First-principles data

Formula	Space group	Case	Theory	Result
ordered Sn0.0625Ge0.75Si0.1875	P3m1	(0001) plane strained biaxially by +3%, remaining dimensions unchanged	HISS	theoretical smallest valence-to-conduction band gap at the same k-point 0.288 eV; strain energy per atom 26.11 meV atom⁻¹; mean in-plane stress σ_∥ (positive = tensile) 5.839 GPa
CdHgZn2S4	R3m	-	r2SCAN+rVV10	theoretical smallest valence-to-conduction band gap at the same k-point 1.115 eV
ordered AlP0.5As0.5	Pmc2_1	in the unit cell of Al2PSb	LDA	theoretical smallest valence-to-conduction band gap at the same k-point 1.355 eV
Al2NP	P-4m2	-	LDA	theoretical smallest valence-to-conduction band gap at the same k-point 1.641 eV